DFT results

KCaVBr₆ [C2/c, monoclinic]
functional: r²SCAN+U+rVV10
distance between the nearest vanadium and bromine atoms: 2.56 angstrom
distance between the nearest calcium and bromine atoms: 2.87 angstrom
distance between the nearest potassium and bromine atoms: 3.21 angstrom

NaBi₃O₂(AsO₄)₂ [P1, triclinic]
functional: r2SCAN meta-GGA
distance between the nearest arsenic and oxygen atoms: 1.67 angstrom
distance between the nearest bismuth and oxygen atoms: 2.13 angstrom
distance between the nearest sodium and oxygen atoms: 2.37 angstrom

NaAgFeF₆ [P4₂nm, tetragonal]
functional: r²SCAN+U
distance between the nearest iron and fluorine atoms: 1.90 angstrom
distance between the nearest silver and fluorine atoms: 2.11 angstrom
distance between the nearest sodium and fluorine atoms: 2.18 angstrom

Sr₂In₃Sn₂ [C2/m, monoclinic]
functional: r2SCAN meta-GGA
Sn–Sn nearest-neighbor distance: 2.87 angstrom
distance between the nearest indium and tin atoms: 3.08 angstrom
distance between the nearest strontium and tin atoms: 3.31 angstrom

BaMg₅Au₂ [Immm, orthorhombic]
functional: r2SCAN meta-GGA
distance between the nearest magnesium and gold atoms: 2.69 angstrom
distance between the nearest barium and gold atoms: 3.53 angstrom

VTc₂Se₄ [P1, triclinic]
functional: r2SCAN meta-GGA
distance between the nearest vanadium and selenium atoms: 2.44 angstrom
distance between the nearest technetium and selenium atoms: 2.48 angstrom

Y3Cu3Zn [C2/m]
functional: r2SCAN meta-GGA
distance between the nearest copper and zinc atoms: 2.44 angstrom
Cu–Cu nearest-neighbor distance: 2.49 angstrom
distance between the nearest yttrium and zinc atoms: 2.93 angstrom
distance between the nearest yttrium and copper atoms: 2.95 angstrom

MgCoH3 [Pm-3m]
functional: r2SCAN meta-GGA
distance between the nearest cobalt and hydrogen atoms: 1.65 angstrom
distance between the nearest magnesium and hydrogen atoms: 2.33 angstrom

YScAuZn [F4̄3m, cubic]
functional: r2SCAN meta-GGA
distance between the nearest scandium and gold atoms: 3.01 angstrom
distance between the nearest yttrium and gold atoms: 3.01 angstrom
distance between the nearest yttrium and zinc atoms: 3.01 angstrom

CH₆N₆O [P2₁/c, monoclinic]
functional: r²SCAN+rVV10
distance between the nearest hydrogen and nitrogen atoms: 1.02 angstrom
distance between the nearest carbon and oxygen atoms: 1.26 angstrom
N–N nearest-neighbor distance: 1.29 angstrom
distance between the nearest carbon and nitrogen atoms: 1.35 angstrom

NaCe2TaO6 [P21/c]
functional: r²SCAN+U
distance between the nearest tantalum and oxygen atoms: 1.98 angstrom
distance between the nearest sodium and oxygen atoms: 2.32 angstrom
distance between the nearest cerium and oxygen atoms: 2.33 angstrom

Fe₂Pd₄Cu₃ [C2/m, monoclinic]
functional: r2SCAN meta-GGA
distance between the nearest iron and copper atoms: 2.58 angstrom
distance between the nearest iron and palladium atoms: 2.58 angstrom
distance between the nearest palladium and copper atoms: 2.58 angstrom

Ti3V3Sn2 [Pmm2]
functional: r2SCAN meta-GGA
Ti–Ti nearest-neighbor distance: 2.54 angstrom
V–V nearest-neighbor distance: 2.54 angstrom
distance between the nearest titanium and vanadium atoms: 2.56 angstrom
distance between the nearest vanadium and tin atoms: 2.85 angstrom

Ir2CrAl [I4/mmm]
functional: r2SCAN meta-GGA
distance between the nearest iridium and aluminum atoms: 2.62 angstrom
distance between the nearest iridium and chromium atoms: 2.62 angstrom

La₄ON₃ [Pm3̄m, cubic]
functional: r2SCAN meta-GGA
distance between the nearest lanthanum and nitrogen atoms: 2.63 angstrom
distance between the nearest lanthanum and oxygen atoms: 2.63 angstrom

YScAu₂Ge₂ [P3m1, trigonal]
functional: r2SCAN meta-GGA
distance between the nearest gold and germanium atoms: 2.59 angstrom
distance between the nearest scandium and gold atoms: 2.86 angstrom
distance between the nearest yttrium and germanium atoms: 2.95 angstrom

KPu₄Br₈ [R3̄m, rhombohedral]
functional: r²SCAN+rVV10
distance between the nearest plutonium and bromine atoms: 2.98 angstrom
distance between the nearest potassium and bromine atoms: 3.20 angstrom

Ti2RuGa3 [P63/mmc]
functional: r2SCAN meta-GGA
Ga–Ga nearest-neighbor distance: 2.48 angstrom
distance between the nearest ruthenium and gallium atoms: 2.53 angstrom
distance between the nearest titanium and gallium atoms: 2.86 angstrom

BiZrNbO₆ [P3̄1c, trigonal]
functional: r2SCAN meta-GGA
distance between the nearest niobium and oxygen atoms: 1.99 angstrom
distance between the nearest zirconium and oxygen atoms: 2.09 angstrom
distance between the nearest bismuth and oxygen atoms: 2.39 angstrom

SrMg6Zn4 [P-6m2]
functional: r2SCAN meta-GGA
distance between the nearest magnesium and zinc atoms: 2.66 angstrom
Zn–Zn nearest-neighbor distance: 2.75 angstrom
distance between the nearest strontium and magnesium atoms: 3.52 angstrom

Y₃MgIn₃Te₈ [R3̄m, rhombohedral]
functional: r²SCAN+rVV10
distance between the nearest magnesium and tellurium atoms: 2.99 angstrom
distance between the nearest yttrium and tellurium atoms: 3.06 angstrom
distance between the nearest indium and tellurium atoms: 3.17 angstrom

NaEuO₂ [C2/c, monoclinic]
functional: r2SCAN meta-GGA
distance between the nearest europium and oxygen atoms: 2.33 angstrom
distance between the nearest sodium and oxygen atoms: 2.43 angstrom

C8H7O9Tb [P-1]
functional: r²SCAN+rVV10
distance between the nearest hydrogen and oxygen atoms: 0.98 angstrom
distance between the nearest hydrogen and carbon atoms: 1.09 angstrom
distance between the nearest carbon and oxygen atoms: 1.23 angstrom
distance between the nearest terbium and oxygen atoms: 2.28 angstrom

C₁₄H₁₄B₂N₂O₁₂Pt [P1̄, triclinic]
functional: r²SCAN+rVV10
distance between the nearest hydrogen and oxygen atoms: 0.97 angstrom
distance between the nearest nitrogen and hydrogen atoms: 1.04 angstrom
distance between the nearest hydrogen and carbon atoms: 1.08 angstrom
distance between the nearest carbon and oxygen atoms: 1.23 angstrom
distance between the nearest boron and oxygen atoms: 1.35 angstrom
C–C nearest-neighbor distance: 1.38 angstrom

WMoMn4 [F-43m]
functional: r2SCAN meta-GGA
Mn–Mn nearest-neighbor distance: 2.43 angstrom
distance between the nearest molybdenum and manganese atoms: 2.85 angstrom
distance between the nearest tungsten and manganese atoms: 2.85 angstrom

β-K₂CO₃ [C2/c, monoclinic]
functional: r2SCAN meta-GGA
distance between the nearest carbon and oxygen atoms: 1.29 angstrom
distance between the nearest potassium and oxygen atoms: 2.63 angstrom

CaIr2In7 [I4/mmm]
functional: r2SCAN meta-GGA
distance between the nearest iridium and indium atoms: 2.71 angstrom
distance between the nearest calcium and indium atoms: 3.25 angstrom

Mn₃Cr₂O₈ [C2/m, monoclinic]
functional: r²SCAN+U
distance between the nearest manganese and oxygen atoms: 1.87 angstrom
distance between the nearest chromium and oxygen atoms: 1.89 angstrom

Tl₂FeSbO₆ [P1, triclinic]
functional: r²SCAN+U
distance between the nearest antimony and oxygen atoms: 1.98 angstrom
distance between the nearest iron and oxygen atoms: 2.05 angstrom
distance between the nearest thallium and oxygen atoms: 2.21 angstrom

SrAl₂Si₂ [Pnma, orthorhombic]
functional: r2SCAN meta-GGA
distance between the nearest aluminum and silicon atoms: 2.48 angstrom
distance between the nearest strontium and silicon atoms: 3.19 angstrom

Mg2Hg2SF6 [Fd-3m]
functional: r2SCAN meta-GGA
distance between the nearest magnesium and fluorine atoms: 2.02 angstrom
distance between the nearest mercury and sulfur atoms: 2.32 angstrom

ErW(CN)₈·4H₂O [P4/nmm, tetragonal]
functional: r²SCAN+rVV10
distance between the nearest oxygen and hydrogen atoms: 0.98 angstrom
distance between the nearest carbon and nitrogen atoms: 1.16 angstrom
distance between the nearest tungsten and carbon atoms: 2.14 angstrom
distance between the nearest erbium and oxygen atoms: 2.33 angstrom